Calculated properties

Zn2Pt3O8 in P4332 by r²SCAN => G 45 GPa, Young modulus 123 GPa
VMo6S8 in P1 by r²SCAN => G 39 GPa, Young modulus 101 GPa
orthorhombic Cu₃Ge by r²SCAN => G 52 GPa, Young modulus 140 GPa
MoGeSi in I4mm, #107 by r²SCAN => G 173 GPa, Young modulus 401 GPa
YPtAl in Pnma by r²SCAN => G 37 GPa, Young modulus 100 GPa
PbSb2O6 in P-31m by r²SCAN => G 48 GPa, Young modulus 124 GPa
ScGa2 in Imma by r²SCAN => G 55 GPa, Young modulus 137 GPa
Pb3Se2S in Pmmn by r2SCAN+rVV10 => G 30 GPa, Young modulus 77 GPa
Li2ZnGaAlS5 in C222 by r2SCAN+rVV10 => G 27 GPa, Young modulus 70 GPa
ThNi3 in R-3m by r2SCAN+rVV10 => G 56 GPa, Young modulus 151 GPa
Rh3In2Al in P2/m by r²SCAN => G 62 GPa, Young modulus 167 GPa
KAlTeSe in C2/c by r2SCAN+rVV10 => G 9 GPa, Young modulus 25 GPa